When the (010) surface of MgZnO2 (space group Pna21) (ending in MgZnO2 over MgZnO2, pattern: 1 of 2 that end so, from the bulk band edges) is calculated with DFT (r2SCAN), the ionization energy is 6.12 eV.